Compound & Symmetry & Theory & ħω_p [eV] & Root-mean-square Fermi velocity [×10⁵ m/s] & ρ$_{0λ}$ product [×10⁻¹⁶ Ω m²] & Smallest principal plasma frequency [eV] & max. plasma freq. [eV] & Best-axis ρλ [×10⁻¹⁶ Ω m²] \\
\hline
AuCu$_3$Y$_2$Ge$_4$ & #115 & r²SCAN & 4.46 & 6.11 & 16.2 & 4.17 & 4.59 & 15.3 \\
ScMoC2 & R-3m & r²SCAN & 4.73 & 4.70 & 10.9 & 4.40 & 4.88 & 10.5 \\